PBEsol predicts that BiInBa2P (space group #11) (pressure: 0.5 GPa) has a mean density of states in a window of roughly ±0.2 eV centred on EF of 0.470 states/eV per atom.
rev-vdW-DF2 predicts that rhombohedral bismuth (under biaxial strain of +2% in the (10-10) plane, other dimensions fixed) has a mean density of states in a window of roughly ±0.2 eV centred on EF of 0.126 states/eV per atom.
mBEEF gives Cr2Re3 (space group #123) a mean density of states in a window of roughly ±0.2 eV centred on EF of 0.939 states/eV per atom.
PBEsol gives Fe2TaAl5Ti (space group #8) a mean density of states in a window of roughly ±0.2 eV centred on EF of 0.651 states/eV per atom, a spin polarization near the Fermi level of 9.70 % and a maximum site-projected spin moment of 1.089 μ_B.
LDA predicts that TaPdF6 (space group #12) has a mean density of states in a window of roughly ±0.2 eV centred on EF of 0.845 states/eV per atom.
rev-vdW-DF2 gives TaPtCl6 (space group #12) a mean density of states in a window of roughly ±0.2 eV centred on EF of 0.406 states/eV per atom.
PBEsol predicts that Au2Ti (space group #139) (shear strain of +2.4% between the [100] and [001] directions) has a mean density of states in a window of roughly ±0.2 eV centred on EF of 0.618 states/eV per atom, an average band velocity magnitude at EF of 2.021 10⁵ m/s, a spin polarization near the Fermi level of 29.72 %, a maximum site-projected spin moment of 0.224 μ_B, an E_strained − E_unstrained of 2.387 meV/atom and a shearing stress of 1.940 GPa.
SCAN predicts that Al2Ir (space group #225) (uniaxial [111] strain of +2%, laterally clamped) has a mean density of states in a window of roughly ±0.2 eV centred on EF of 0.399 states/eV per atom, an average band velocity magnitude at EF of 8.811 10⁵ m/s, an E_strained − E_unstrained of 4.930 meV/atom and a uniaxial stress (tension positive) of 4.727 GPa.